DFT results

When TiCr2Ag9 (space group P4/mmm) is calculated with MACE-MPA-0 (machine-learned potential), the bulk modulus is 87 GPa. When tetragonal Ba₃Tb₂O₅Cl₂ (space group I4/mmm) is calculated with SevenNet-l3i5 (machine-learned potential), the bulk modulus is 62 GPa. When tetragonal MgCd₃Te₄ (space group P4̄m2) is calculated with PET-OMat-S (machine-learned potential), the bulk modulus is 35 GPa. When HfFeH (space group Pmma) is calculated with SevenNet-l3i5 (machine-learned potential), the bulk modulus is 170 GPa. When MgLi2TiS4 (space group I-42m) is calculated with DFT (r2SCAN), the bulk modulus is 42 GPa. When orthorhombic Al₅P₂AsSb₂ (space group Imm2) is calculated with DFT-PBEsol, the bulk modulus is 68 GPa. When orthorhombic MgSbF₅ (space group Immm) is calculated with DFT-PBEsol, the bulk modulus is 77 GPa. We ran DFT (r2SCAN) on cubic Cu₇In (space group Fm3̄m) and found that its bulk modulus is 142 GPa.